Calculated properties

1. TiS2, Nb-on-Ti substitution (Nb_Ti) in a sheet, 1 of 12 replaced: DFT-r2SCAN calculated largest eigenvalue gap in the neighborhood of the Fermi level 0.319 eV, calculated HOMO-LUMO energy gap ΔE_HL 0.000 eV
2. SrCa2YSe4 (P2/m), neutral Ca vacancy (site 2 of 2), 32-atom cell: DFT-PBEsol density of states within about 0.4 eV of the Fermi energy 0.195 states/eV per atom
3. (001)-oriented orthorhombic BaNCOI surface (Pnma), t_film = 5.9 Å: HSE12s calculated minimum vertical band gap 5.285 eV
4. YScN2 (I41/amd), (110) surface, 9.9 Å film: DFT-HSE06 ionization energy 3.62 eV